First-principles data

tetragonal FrLiCdTe₂ [I4̄m2, no. 119]
functional: r2SCAN+rVV10
electron DOS mass mde: 0.18 m_e
effective density of states at the conduction band edge at room temperature: 1.9e+18 cm^-3
energy difference between the first and second conduction bands: 1.20 eV
hole mass: 1.3 m_e
valence-band density-of-states effective mass: 2.3 m_e
effective valence band density of states (300 K): 8.9e+19 cm^-3

monoclinic Sr₂Cu₂Al [C2/c, no. 15]
functional: r²SCAN
hyperbolic bandwidth: 0.00 eV
absorptive part ε2 of the interband dielectric function averaged from 800 to 2500 nm: 37